InP [F4̄3m, #216], S on P's site at the In core of the perfect 60° dislocation, Burgers vector 1/2⟨110⟩, line along ⟨110⟩, glide plane (111), core structure: glide set, with a 5/7 ring and a single period, one defect per 16.7 Å of line
functional: r²SCAN
distance between sulfur and its closest atom in the bulk, charge +1: 2.65 Å
Lowdin charge of S, bulk defect in charge state +1: -0.28 e

baddeleyite-type HfO₂, hafnium-site tungsten complexed with an oxygen interstitial, charge -1, spin 1/2, about C1 symmetry, nucleus: Hf with 8 O at 2.06 to 2.44 Å, 3.4 Å from the atom with the most spin
functional: HSE06
remark: hardly checked against measurements for such a metal; the isotropic part lacks core polarization
smallest-magnitude principal value of the ¹⁷⁷Hf hyperfine tensor: 24.7 MHz
principal component of A(¹⁷⁷Hf) with the second-largest magnitude: 25.7 MHz
largest-magnitude principal value of the ¹⁷⁷Hf hyperfine tensor: 27.1 MHz